{"formula": "K2MnSn3O8", "sg": "R3m", "xc": "r2SCAN+U", "electron density-of-states effective mass [m_e]": 0.42, "CB effective density of states at 300 K [per cm³]": 6.7e+18, "energy of the next same-spin conduction band above the lowest conduction band [eV]": 1.79, "mh [m_e]": 2.8, "m*_DOS,h [m_e]": 8.1, "effective density of states in the valence band at 300 K [per cm³]": 5.8e+20}
{"formula": "triclinic C9H14GdN3O10", "sg": "P-1", "xc": "r2SCAN+rVV10", "zz component of the Gd electric-field-gradient tensor in its principal axis system [×10²¹ V/m²]": -5.44, "electric field gradient asymmetry η at the gadolinium nucleus": 0.47, "magnitude of the Gd quadrupole coupling constant [MHz]": 167, "highest zero-field quadrupole resonance frequency of the Gd nuclei [MHz]": 86.6}
{"formula": "tetragonal palladium copper gallium phosphide Pd4CuGaP", "sg": "P4/mmm", "xc": "DFT-r2SCAN", "intraband plasma frequency [eV]": 5.35, "RMS Fermi velocity [×10⁵ m/s]": 6.90, "product of resistivity and mean free path [×10⁻¹⁶ Ω m²]": 13.5, "ωp,min [eV]": 5.03, "max. plasma freq. [eV]": 5.94, "product of resistivity and electron mean free path along the most favourable axis [×10⁻¹⁶ Ω m²]": 12.0}
{"formula": "C10H16N4O2", "sg": "P-1", "xc": "r2SCAN+rVV10", "effective electron mass at 9° to the [101] direction [m_e]": 14, "me* at 20° from the (010) plane normal [m_e]": 44}
{"formula": "hexagonal V4ZnC2S", "sg": "P-6m2", "xc": "DFT-r2SCAN", "spectral reflectance R(λ) at 450 nm [%]": 60, "spectral reflectance R(λ) at 550 nm [%]": 53, "spectral reflectance R(λ) at 633 nm [%]": 51, "spectral reflectance R(λ) at 650 nm [%]": 52}
{"formula": "orthorhombic intermetallic Ba3AgAu2", "sg": "Cmmm", "xc": "DFT-r2SCAN", "spectral reflectance R(λ) at 450 nm [%]": 42, "spectral reflectance R(λ) at 550 nm [%]": 32, "spectral reflectance R(λ) at 633 nm [%]": 33, "spectral reflectance R(λ) at 650 nm [%]": 35}
{"formula": "Tl2CrPaSe4", "sg": "P2/m", "xc": "r2SCAN+rVV10", "μ_0M_s [T]": 0.27, "Fermi-level spin polarization [%]": 100}
{"formula": "monoclinic Na5Ni2(CO3)2(PO4)2", "sg": "Pm", "xc": "r2SCAN+U shifted to the HSE06 gap", "refractive index at 589 nm in a direction 34° from the b axis": 1.44, "refractive index at 589 nm at 46° to the c axis": 1.75, "refractive index at 589 nm at 45° to the c axis": 1.75}
{"formula": "Ba5MgIn2", "sg": "I4/mcm", "xc": "DFT-r2SCAN", "mean Bader atomic volume of barium [Å^3]": 40.1, "mean Bader atomic volume of magnesium [Å^3]": 70.5, "mean Bader atomic volume of indium [Å^3]": 56.3}
{"formula": "tetragonal lanthanum magnesium oxide La2MgO4", "sg": "I4/mmm", "xc": "r2SCAN shifted to the HSE06 gap", "n(E ⊥ c) at 589 nm": 2.05, "refractive index at 589 nm for light polarized along c": 2.16}
{"formula": "orthorhombic lanthanum rhodium germanide La2Rh5Ge4", "sg": "Fmmm", "xc": "DFT-r2SCAN", "worst-axis ρ0λ [×10⁻¹⁶ Ω m²]": 31.6}
{"formula": "NaMgAsO4", "sg": "I-4", "xc": "DFT-r2SCAN", "electron eff. mass (ab plane) [m_e]": 0.50, "effective mass of electrons along the crystallographic c axis [m_e]": 0.47}
{"formula": "Sr2GeSi", "sg": "P21/m", "xc": "DFT-r2SCAN", "Sr 4d partial density of states at the Fermi level per eV per Sr atom": 0.33, "Ge 4s partial density of states at the Fermi level per eV per Ge atom": 0.025, "Ge 4p partial density of states at the Fermi level per eV per Ge atom": 0.14, "Si 3p partial density of states at the Fermi level per eV per Si atom": 0.14}
{"formula": "monoclinic intermetallic Y8RhAu2", "sg": "C2/m", "xc": "DFT-r2SCAN", "average net Bader charge per Y atom [e]": 1.20, "average net Bader charge per Rh atom [e]": -3.46, "average net Bader charge per Au atom [e]": -3.07}
{"formula": "orthorhombic Ag4BrClF2", "sg": "Pmmn", "xc": "DFT-r2SCAN", "zz component of the Br electric-field-gradient tensor in its principal axis system [×10²¹ V/m²]": 11.7, "electric field gradient asymmetry η at the bromine nucleus": 0.16, "magnitude of the Br quadrupole coupling constant [MHz]": 87.0, "highest zero-field quadrupole resonance frequency of the Br nuclei [MHz]": 43.7, "zz component of the Cl electric-field-gradient tensor in its principal axis system [×10²¹ V/m²]": 8.28, "electric field gradient asymmetry η at the chlorine nucleus": 0.69}
{"formula": "tetragonal strontium palladium silver germanide SrPdAgGe2", "sg": "I-4m2", "xc": "DFT-r2SCAN", "incompressibility [GPa]": 81}
{"formula": "tetragonal strontium palladium indium germanide SrPdIn2Ge", "sg": "I4mm", "xc": "DFT-r2SCAN", "magnitude of the Pd quadrupole coupling constant [MHz]": 79.2, "highest zero-field quadrupole resonance frequency of the Pd nuclei [MHz]": 23.8, "zz component of the In electric-field-gradient tensor in its principal axis system [×10²¹ V/m²]": 9.19, "electric field gradient asymmetry η at the indium nucleus": 0.25, "magnitude of the In quadrupole coupling constant [MHz]": 172, "highest zero-field quadrupole resonance frequency of the In nuclei [MHz]": 28.5}
{"formula": "monoclinic chromium vanadium telluride Cr2VTe4", "sg": "Cm", "xc": "DFT-r2SCAN", "zz component of the V electric-field-gradient tensor in its principal axis system [×10²¹ V/m²]": -1.23, "electric field gradient asymmetry η at the vanadium nucleus": 0.79, "magnitude of the V quadrupole coupling constant [MHz]": 1.55, "highest zero-field quadrupole resonance frequency of the V nuclei [MHz]": 0.310}
{"formula": "monoclinic barium scandium fluoride BaSc2F8", "sg": "C2", "xc": "DFT-r2SCAN", "shortest Sc–F bond length [angstrom]": 1.95, "shortest Ba–F bond length [angstrom]": 2.66}
{"formula": "trigonal cesium manganese molybdenum chloride CsMnMoCl6", "sg": "P312", "xc": "r2SCAN+U+rVV10", "electron eff. mass (ab plane) [m_e]": 10, "effective mass of electrons along the crystallographic c axis [m_e]": 7.6}
{"formula": "ZrRu3B2", "sg": "P6/mmm", "xc": "DFT-r2SCAN", "intraband plasma frequency [eV]": 4.86, "RMS Fermi velocity [×10⁵ m/s]": 3.75, "product of resistivity and mean free path [×10⁻¹⁶ Ω m²]": 9.11, "ωp,min [eV]": 4.05, "max. plasma freq. [eV]": 6.15, "product of resistivity and electron mean free path along the most favourable axis [×10⁻¹⁶ Ω m²]": 6.24}
{"formula": "orthorhombic RbIn(SeO3)2", "sg": "Pnma", "xc": "DFT-r2SCAN", "ratio of bulk modulus to shear modulus": 1.73, "longitudinal wave speed cL [km s⁻¹]": 3.79, "transverse acoustic velocity [km s⁻¹]": 2.16, "Debye sound velocity vD [km s⁻¹]": 2.40, "ΘD [K]": 277, "κL,min [W/m-K]": 0.68}
{"formula": "monoclinic zirconium niobium carbide Zr5NbC6", "sg": "C2/m", "xc": "DFT-r2SCAN", "Zr 4d partial density of states at the Fermi level per eV per Zr atom": 0.16, "Nb 4d partial density of states at the Fermi level per eV per Nb atom": 0.28, "C 2p partial density of states at the Fermi level per eV per C atom": 0.17}
{"formula": "tetragonal intermetallic TiMnPt6", "sg": "P4/mmm", "xc": "DFT-r2SCAN", "average volume per atom [Å³/atom]": 15.0}